Calculated properties

1. FeOCl-type ZrNI: r2SCAN+rVV10 G 28.2 GPa, Young's modulus 69.1 GPa, Poisson's ratio 0.22, ρ 5.30 g/cm^3, K 30.1 GPa, elastic anisotropy (universal index) 5.2 [experiment: density = 5.31 g/cm³ (FeOCl type, X-ray density, X-ray powder diffraction)]
2. monoclinic LiTl3Ce2S6 (space group C2/m, monoclinic): r2SCAN+rVV10 shifted to the HSE06 gap calculated onset–gap separation (E_onset − E_gap) 0.35 eV, direct optical absorption onset E_onset at 10 μm⁻¹ 2.31 eV, direct absorption coefficient at 589 nm 5.2 per μm, ideal solar cell efficiency η (thickness L = 0.5 μm, direct absorption) 21.4 %